Calculated properties

Ni2CuSn (Fm-3m)
functional: DFT (PBE)
ΔH_f: -0.14 eV per atom

ScY2AlO6 (R3)
functional: DFT (PBE)
ΔH_f: -3.34 eV per atom

Ga5AlN4As2 (P3m1)
functional: DFT (PBEsol)
ΔH_f: -0.26 eV per atom

T2-V5B2Si
functional: DFT-LDA
remark: doubtful: it includes the strain energy of another functional's geometry
ΔH_f: -0.71 eV per atom

Pb3Cd3S2Se4 (P4mm)
functional: DFT (PBE)
ΔH_f: -0.48 eV per atom

Eu2Ni12As4P3 (P-6)
functional: PBE+U
ΔH_f: -0.54 eV per atom

Li2AgIn (F-43m)
functional: DFT (PBEsol)
ΔH_f: -0.31 eV per atom

Hf6C5N (P-3m1)
functional: LAK
remark: doubtful: it includes the strain energy of another functional's geometry
ΔH_f: -1.25 eV per atom

SrRh2 (Fd-3m)
functional: PET-MAD-S 1.6 (machine-learned potential)
ΔH_f: -0.29 eV per atom

Co6SnGeC2 (P4/mmm)
functional: PET-OMat-S (machine-learned potential)
ΔH_f: 0.00 eV per atom

Al2AsSb (P3m1)
functional: DFT (PBEsol)
ΔH_f: -0.23 eV per atom

FeCoB2 (I-4m2)
functional: PET-OMat-S (machine-learned potential)
ΔH_f: -0.37 eV per atom

Mg3ZnO4 (P-6m2)
functional: PW91
ΔH_f: -2.39 eV per atom

TiVGe4 (F222)
functional: rev-vdW-DF2
remark: doubtful: it includes the strain energy of another functional's geometry
ΔH_f: -0.31 eV per atom

tantalum monosulfide (P-6m2)
functional: MACE-MPA-0 (machine-learned potential)
ΔH_f: -0.76 eV per atom

TiSnSi2O8 (P3)
functional: DFT (r2SCAN)
remark: doubtful: it includes the strain energy of another functional's geometry
ΔH_f: -2.65 eV per atom

NbTaSiGe (Pmmm)
functional: PET-MAD-S 1.6 (machine-learned potential)
ΔH_f: -0.19 eV per atom

Ta2Si4C5Ge (P3m1)
functional: PET-MAD-S 1.6 (machine-learned potential)
remark: doubtful: it includes the strain energy of another functional's geometry
ΔH_f: -0.07 eV per atom

RuCoSi4 (P4/mmm)
functional: DFT-LDA
ΔH_f: -0.46 eV per atom

AgNaS (Cmcm)
functional: AM05
ΔH_f: -0.56 eV per atom

NaAlS2 (I41/amd)
functional: PBE+D3
ΔH_f: -1.24 eV per atom

Si3GeO8 (C2)
functional: MACE-MPA-0 (machine-learned potential)
ΔH_f: -2.68 eV per atom

zirconium germanate (Cmmm)
functional: DFT (r2SCAN)
ΔH_f: -2.71 eV per atom

platinum disulfide (P63mc)
functional: SevenNet-0 (machine-learned potential)
remark: doubtful: it includes the strain energy of another functional's geometry
ΔH_f: -0.33 eV per atom
observed: PtS2 (P-3m1): formation enthalpy -26 kcal/mol (298 K)